Au4Cu3Zn (C2/m) | r2SCAN | density of states N(E) averaged over approximately E_F ± 0.4 eV 0.300 states/eV per atom